compound, space group, case, functional, result
PdNiIn3, P3m1, -, GGA-PBEsol, ab-plane ρ × λ 13.00 10⁻¹⁶ Ω m²; c-axis resistivity–mean free path product 19.56 10⁻¹⁶ Ω m²; νH 0.303; vL (polycrystal) 4.395 km/s; isotropic aggregate VS 2.337 km/s; Debye temperature from elastic constants 294.1 K
ZnNiP, P4/nmm, -, GGA-PBEsol, ab-plane ρ × λ 9.821 10⁻¹⁶ Ω m²; c-axis resistivity–mean free path product 14.97 10⁻¹⁶ Ω m²; νH 0.318; vL (polycrystal) 5.757 km/s; isotropic aggregate VS 2.973 km/s; Debye temperature from elastic constants 423.4 K
ScZrInGa, P4mm, -, GGA-PBEsol, ab-plane ρ × λ 10.43 10⁻¹⁶ Ω m²; c-axis resistivity–mean free path product 42.24 10⁻¹⁶ Ω m²; νH 0.277; vL (polycrystal) 4.828 km/s; isotropic aggregate VS 2.680 km/s; Debye temperature from elastic constants 329.3 K
AuAgCu2, I4/mmm, -, r2SCAN+D3(BJ), ab-plane ρ × λ 8.165 10⁻¹⁶ Ω m²; c-axis resistivity–mean free path product 8.111 10⁻¹⁶ Ω m²
Sc3Ag2Al, P-3m1, -, GGA-PBEsol, ab-plane ρ × λ 13.42 10⁻¹⁶ Ω m²; c-axis resistivity–mean free path product 25.62 10⁻¹⁶ Ω m²; νH 0.331; vL (polycrystal) 4.972 km/s; isotropic aggregate VS 2.501 km/s; Debye temperature from elastic constants 311.3 K
Ba2SrCd2, P-3m1, -, GGA-PBEsol, ab-plane ρ × λ 22.31 10⁻¹⁶ Ω m²; c-axis resistivity–mean free path product 16.80 10⁻¹⁶ Ω m²; νH 0.276; vL (polycrystal) 2.455 km/s; isotropic aggregate VS 1.366 km/s; Debye temperature from elastic constants 132.3 K
Y2Sb, P4/nmm, -, GGA-PBEsol, ab-plane ρ × λ 14.51 10⁻¹⁶ Ω m²; c-axis resistivity–mean free path product 71.67 10⁻¹⁶ Ω m²; νH 0.256; vL (polycrystal) 4.425 km/s; isotropic aggregate VS 2.533 km/s; Debye temperature from elastic constants 278.6 K
NiCu, I41/amd, -, GGA-PBEsol, ab-plane ρ × λ 11.50 10⁻¹⁶ Ω m²; c-axis resistivity–mean free path product 11.81 10⁻¹⁶ Ω m²
NbTa2C2, R-3m, -, GGA-PBEsol, ab-plane ρ × λ 15.64 10⁻¹⁶ Ω m²; c-axis resistivity–mean free path product 9.465 10⁻¹⁶ Ω m²; νH 0.248; vL (polycrystal) 6.330 km/s; isotropic aggregate VS 3.663 km/s; Debye temperature from elastic constants 520.4 K
CaInGe, P3m1, fixed BaInGe cell, GGA-PBEsol, ab-plane ρ × λ 24.67 10⁻¹⁶ Ω m²; c-axis resistivity–mean free path product 16.83 10⁻¹⁶ Ω m²
MoP, P-6m2, -, DFT-LDA, ab-plane ρ × λ 12.47 10⁻¹⁶ Ω m²; c-axis resistivity–mean free path product 8.954 10⁻¹⁶ Ω m²
SrPdAg, P-6m2, -, GGA-PBEsol, ab-plane ρ × λ 13.39 10⁻¹⁶ Ω m²; c-axis resistivity–mean free path product 31.94 10⁻¹⁶ Ω m²
B1 HfN, -, uniaxially strained by +1.6% along [111], r2SCAN+SOC, "ab-plane ρ × λ 6.843 10⁻¹⁶ Ω m²; c-axis resistivity–mean free path product 6.796 10⁻¹⁶ Ω m²; strain energy Es 2.778 meV atom⁻¹; σ (uniaxial, tension positive) 4.923 GPa"
Sr2RhAl, R3m, -, GGA-PBEsol, ab-plane ρ × λ 18.44 10⁻¹⁶ Ω m²; c-axis resistivity–mean free path product 19.98 10⁻¹⁶ Ω m²; νH 0.358; vL (polycrystal) 3.113 km/s; isotropic aggregate VS 1.462 km/s; Debye temperature from elastic constants 154.4 K
Mg2ScGe, P4/mmm, -, r²SCAN, ab-plane ρ × λ 14.55 10⁻¹⁶ Ω m²; c-axis resistivity–mean free path product 17.47 10⁻¹⁶ Ω m²
CaHfGa, P4/nmm, -, GGA-PBEsol, ab-plane ρ × λ 13.98 10⁻¹⁶ Ω m²; c-axis resistivity–mean free path product 80.12 10⁻¹⁶ Ω m²; νH 0.288; vL (polycrystal) 3.708 km/s; isotropic aggregate VS 2.024 km/s; Debye temperature from elastic constants 232.0 K
ScPd2Zn3, P6/mmm, -, GGA-PBEsol, ab-plane ρ × λ 10.89 10⁻¹⁶ Ω m²; c-axis resistivity–mean free path product 7.415 10⁻¹⁶ Ω m²; νH 0.332; vL (polycrystal) 4.920 km/s; isotropic aggregate VS 2.468 km/s; Debye temperature from elastic constants 328.9 K
LaLuS2, R-3m, -, r²SCAN, ab-plane ρ × λ 14.41 10⁻¹⁶ Ω m²; c-axis resistivity–mean free path product 16.65 10⁻¹⁶ Ω m²
Lu2AuO2, I4/mmm, -, GGA-PBEsol, ab-plane ρ × λ 14.42 10⁻¹⁶ Ω m²; νH 0.321; vL (polycrystal) 3.649 km/s; isotropic aggregate VS 1.873 km/s; Debye temperature from elastic constants 246.8 K
MgAuZn2, I4/mmm, on the lattice of MgPdZn2, r²SCAN, ab-plane ρ × λ 8.956 10⁻¹⁶ Ω m²; c-axis resistivity–mean free path product 8.697 10⁻¹⁶ Ω m²
YCuZnAl, R3m, fixed CaCuZnAl cell, GGA-PBEsol, ab-plane ρ × λ 12.29 10⁻¹⁶ Ω m²; c-axis resistivity–mean free path product 18.47 10⁻¹⁶ Ω m²
Ni2SnSb, P-6m2, -, GGA-PBEsol, ab-plane ρ × λ 7.970 10⁻¹⁶ Ω m²; c-axis resistivity–mean free path product 16.18 10⁻¹⁶ Ω m²
ScHfAu2, I4/mmm, fixed ScHfIr2 cell, r²SCAN, ab-plane ρ × λ 7.482 10⁻¹⁶ Ω m²; c-axis resistivity–mean free path product 9.192 10⁻¹⁶ Ω m²
La2SnN, R-3m, -, GGA-PBEsol, ab-plane ρ × λ 17.48 10⁻¹⁶ Ω m²; νH 0.314; vL (polycrystal) 4.114 km/s; isotropic aggregate VS 2.142 km/s; Debye temperature from elastic constants 246.1 K